r2SCAN+rVV10 gives the etch step (*Ge)(*Si)(*SiH)GeH + F2(g) → (*Si)(*SiH)GeHF + *GeF (F2 breaking the Ge-Ge back bond) on Si0.5Ge0.5(100)-(2×1), with one H on each dimer atom (at the Ge that starts bonded to H at 1.54, Si at 2.40, Si at 2.46 and Ge at 2.44 Å, whose 2.44 Å bond breaks, 1.22 nm² cell) (remark: one random arrangement of the alloy) a length of the new Ge-F bond in the product (shorter of two) of 1.79 Å and a length of the new Ge-F bond in the product (longer of two) of 1.82 Å.